First-principles data

* additional Br atom in a-Ti$_{35}$Si$_{22}$N$_{43}$, in one cell, at the most stable site, with nearby atoms Ti 2.62, Ti 2.72, Ti 2.74 Å away: DFT-r2SCAN (remark: a most stable site has a host atom moved to another place, and a lower one may have been missed; a learned potential made the glass) Bader charge of Br -0.71 e, rough partial volume of Br -1.0 Å³, largest displacement of a host atom (one of N) 5.28 Å
* H-terminated Si(100)-(2×1) (one H per dimer atom), band of the antisymmetric Si-O stretch of O bonded to C and Si (mixed with the O-C stretch of CH3 bonded to O; one mode per cell) at the reacting site after the step Si-H* + Si(nPr)(OMe)3 → Si-Si(nPr)(OMe)2* + MeOH, 1.2 nm² cell: rev-vdW-DF2 (remark: not checked against measurements; the product may have lower forms) infrared intensity (per cell, field normal to the surface) 1.4 km/mol
* single Ag atom adsorbed at the B step edge (triangular microfacet) of Zr(0001): DFT-PBEsol (remark: the same calculation in r2SCAN+rVV10 missed its lab check on metal adatoms) adsorption energy at the step's foot, from the free atom (negative if bound) -3.549 eV
* α-cristobalite SiO$_{2}$(101) with a single-silanol density of 4.9 nm⁻², reaction O-H* + AlBr3 → O-AlBr2* + HBr (first ligand exchange), 1.63 nm² cell: r2SCAN+rVV10 highest occupied level of the slab (before the step, relative to vacuum) -8.31 eV, lowest unoccupied level of the slab (before the step, relative to vacuum) -1.59 eV, highest occupied level of the slab (after the step, with any gaseous product gone, relative to vacuum) -7.82 eV, lowest unoccupied level of the slab (after the step, with any gaseous product gone, relative to vacuum) -1.95 eV
* Al$_{3}$Cu$_{2}$ in No. 164, unsupported Ø 1.22 nm nanowire with [0001] axial orientation, made, 40 atoms per repeat, as Al24Cu16, 300 K, current along the wire: PBEsol on rescaled r2SCAN geometries (remark: not checked against measurements) ballistic conductance 6.95 G₀, ballistic conductance per cross-sectional area 0.463 ×10¹⁵ S/m², ratio to the bulk's ballistic conductance per area 0.809, ratio to the bulk's conductivity (at the same constant relaxation time) 0.370
* one V atom on free-standing monolayer 1H-WS2 with O in place of one S of the upper face, at the transition state for passing through: r2SCAN+rVV10 shortest V-W distance 2.26 Å, deformation energy of the sheet 6.36 eV
* anatase TiO$_{2}$(001) surface hydroxylated with 4.7 singly coordinated (terminal) OH per nm², reaction O-H* + O-TiI3* → (O)2TiI2* + HI (later ligand exchange; following O-H* + TiI4 → O-TiI3* + HI; the grafted Ti is bonded to one O and one OH of the surface), 1.28 nm² cell: r2SCAN+rVV10 Bader charge of the reacting O atom at the transition state -1.21 e, Bader charge of the reacting H atom at the transition state 0.51 e, Bader charge of the reacting Ti atom at the transition state 2.00 e, Bader charge of the reacting I atom at the transition state -0.57 e
* the reaction AlCpI2* → AlCpI* + I* on Al-terminated Ni2Al3(10-11): optB88-vdW//rev-vdW-DF2 (remark: the same calculation in rev-vdW-DF2 missed its lab check; an adsorbate's ring lies on the surface, and has nearly left its metal) activation barrier from the adsorbed reactant 0.10 eV
* amorphous Ga-Zn oxide (Ga:Zn = 1:2), O atom (bonded to 1 Ga and 3 Zn; 3.33 Å from the defect) at interstitial H (charge +1; as a hydroxyl; nearest metals Ga at 2.2 Å, Ga at 2.4 Å, Zn at 2.5 Å, Zn at 2.7 Å and Zn at 2.9 Å): LAK on r2SCAN geometries (remark: such values missed their lab check; a learned potential made the glass) quadrupole coupling C_Q of ¹⁷O -2.80 MHz
* reaction MoCp(CO)2(NO)* → Mo(CO)2(NO)* + (Cp)* on Mo(321) precovered with 10.8 NH per nm², 1.67 nm² cell: optB88-vdW//rev-vdW-DF2 (remark: the same calculation in rev-vdW-DF2 missed its lab check on clean surfaces' barriers; the barrier may be far too high, as the path may not begin at the reactant's lowest pose; only an estimate, as no saddle converged) energy of the transition state relative to the gas-phase reactant 0.49 eV
* amorphous mixed oxide of indium, gallium and zinc in the atomic proportions 10:1:1, O atom (neighbours Ga at 1.90 Å (which has 4 O), In at 2.15 Å (5 O), In at 2.17 Å (5 O)), defect-free, quenched sample 7, 1 eV broadening, energy scale calibrated to ZnO's measured peak: LAK with a full core hole on r2SCAN geometries (remark: not checked against measurements; a learned potential made the glass) peak cross-section of the O K-edge absorption (1st of 3 peaks) 0.95 Mb, peak cross-section of the O K-edge absorption (2nd of 3 peaks) 0.84 Mb, peak cross-section of the O K-edge absorption (3rd of 3 peaks) 0.38 Mb
* transition state of the gas-phase protolysis Rh(EtCp)(chd) + CH3OH → Rh(CH3O)(chd) + EtCpH, singlet path; EtCpH: 1-ethylcyclopentadiene, chd: 1,3-cyclohexadiene: ωB97X-D3(BJ) Rh-C distance (breaking bond) 2.31 Å, Rh-C Mayer bond order (breaking bond) 0.76, H-O distance (breaking bond) 1.42 Å, H-O Mayer bond order (breaking bond) 0.24, Rh-O distance (forming bond) 2.06 Å, Rh-O Mayer bond order (forming bond) 0.45
* elementary step Ni(CH$_{2}$CHCH$_{2}$)$_{2}$* → Ni(CH$_{2}$CHCH$_{2}$)(CH$_{2}$CCH$_{2}$)* + H* on δ-phase Ni$_{2}$Si(100) in the b < a < c axis setting (Ni termination) with I pre-adsorbed at 4.8 per nm², 1.05 nm² cell: rev-vdW-DF2 (remark: this method missed its lab check on clean surfaces' barriers; the barrier may be too high, as the path starts above the reactants' lowest state; the layer rearranges into a higher form than its reference, and a lower one may exist) energy of the transition state relative to the gas-phase reactant 0.37 eV
* solid Ti(C16H29Si)(C7H7) (C16H29Si has SMILES Cc1c(C(C)C)c(C(C)C)c(C)[c-]1[Si](C)(C)C, C7H7 has SMILES C1=CC=C[CH-]C=C1), molecular crystal, space group Cmce, 4 formula units per primitive cell, hypothetical packing copied from the Zr analogue: PBE0-D4//rev-vdW-DF2 (remark: the same calculation in rev-vdW-DF2 missed its lab check on differences between like compounds) static sublimation energy (no vibrations) 107.0 kJ/mol, sublimation enthalpy at 298 K (estimated as the static energy minus 2RT) 102.1 kJ/mol, D4 dispersion part of the static sublimation energy 135.4 kJ/mol
* substitutional nitrogen impurity (N_O) in an amorphous oxide of Ga and Zn in the atomic ratio 1:1, at an O site originally bonded to Ga at 1.85 Å, Ga at 1.89 Å, Zn at 1.97 Å: HISS (remark: a learned potential made the glass; not checked against measurements, and a related check on crystals missed; a single hole may be bound too weakly; one site in one model; includes a lasting rearrangement of the glass) transition level below conduction band (0/-1) 1.87 eV, transition level above valence band (0/-1) 1.89 eV
* the reaction Sc(N(CH3)2)3* + H* → Sc(N(CH3)2)2* + HN(CH3)2* on Al/Sc-terminated Al3Sc(111) precovered with 10.3 H per nm², 2.03 nm² cell: rev-vdW-DF2 (remark: the barrier may be too low, as DFT didn't follow the whole path; DFT didn't follow the whole path) Sc-N distance in the transition state (breaking bond) 2.13 Å, N-H distance in the transition state (forming bond) 1.55 Å, magnitude of the transition state's imaginary frequency (rigid slab) 1040 cm-1, net Bader charge on the adsorbate in the transition state -0.43 e, zero-point correction to the forward barrier -0.02 eV
* alpha-Al$_{2}$O$_{3}$, Zr substitutional on Al neighboring a Ge substitutional on Al, in its lowest form at each charge: DFT-r2SCAN (remark: the supercell may bias an open shell's anisotropy; not checked against measurements) lowest principal value of the elastic dipole (positive if it expands the crystal) (charge -1, Fermi level at the valence band top) 19.4 eV, middle principal value of the elastic dipole (positive if it expands the crystal) (charge -1, Fermi level at the valence band top) 48.8 eV, highest principal value of the elastic dipole (positive if it expands the crystal) (charge -1, Fermi level at the valence band top) 48.8 eV
* gaseous Mo(vtms)(CO)4⁻, anion of: tetracarbonyl(vinyltrimethylsilane)molybdenum: ωB97M-V//ωB97X-D3(BJ) ground-state spin multiplicity 2
* Ru in No. 194, suspended (10$\bar{1}$0)-oriented film, 1.17 nm in thickness,, 10 atomic layers, both faces Ru-terminated and cut 0.78 Å above the next layer, with 8.7 F atoms/nm² adsorbed in an ordered layer on the top face, 300 K, current along [0001]: PBEsol on rescaled r2SCAN geometries (remark: not checked against measurements; functionals differ widely on its moments) ballistic conductance per width 14.1 G₀/nm, ballistic conductance per cross-sectional area 0.936 ×10¹⁵ S/m², ratio to the bulk's ballistic conductance per area 0.553, ratio to the bulk's conductivity (at the same constant relaxation time) 0.296, share of the ballistic conductance in the majority spin channel 53 %, ratio to the clean film's ballistic conductance (along the same crystal direction) 0.819
* isolated Ti adatom on Ta(100): r2SCAN+rVV10 distance to the nearest Ta atom (at the easiest hop's saddle) 2.51 Å, height above the clean surface's outermost atom (at the easiest hop's saddle) 1.28 Å, Bader charge (at the easiest hop's saddle) 0.48 e, magnitude of its Hirshfeld spin moment (at the easiest hop's saddle) 0.74 μB
* adsorbate-free W (110) facet, C atom (in CF; bonded to F, and to 4 W of the surface) of reacted CF2 (split into CF (on W) and F (on W)), coverage 0.88 per nm²: r2SCAN ΔSCF on r2SCAN+rVV10 geometries (remark: its lab check passed, but had no case like this; other products may be lower) core-level C 1s binding energy (from the Fermi level, calibrated to one measured line) 284.52 eV
* TiSi$_{2}$ in No. 63, B interstitial migration, on the way B takes a site of Si and pushes that atom out, at the highest saddle for diffusion in three dimensions, B next to 3 Si and 1 Ti, host Si displaced off the lattice sites: DFT-r2SCAN (remark: rough, from a coarse k-mesh) relaxation volume 13.6 Å³
* amorphous mixed oxide of indium, gallium and zinc in the atomic proportions 1:3:2, O atom (neighbours Ga at 1.88 Å (which has 4 O), Zn at 1.97 Å (4 O), In at 2.22 Å (6 O), Ga at 2.26 Å (5 O); 3.1 Å from the defect) at an O vacancy holding two H (charge 0; as two H on metals; the missing O was bonded to 2 Ga and 2 Zn; nearest metals Zn at 1.9 Å, Ga at 2.0 Å, Ga at 2.1 Å, Zn at 2.4 Å and Zn at 3.4 Å): HSE06 ΔSCF on r2SCAN geometries (remark: not checked against measurements; a learned potential made the glass) core-level O 1s binding-energy shift (relative to its element's mean in the defect-free film) -0.04 eV
* H-terminated 4H-SiC(000$\bar{1}$) (one H per surface C), O atom (in HO2; bonded to O, and to C of the surface) of reacted O2 (turned into HO2 (with H from the slab, on C)), coverage 1.02 per nm²: r2SCAN on r2SCAN+rVV10 geometries (remark: other products may be lower; less sure, as electrons probably drifted into a level that the hole pulls down) Bader charge of O (with the core hole, counting its charge) -0.37 e, adsorbate's gain of Bader electrons with the core hole (which overstates the charge transfer) 0.61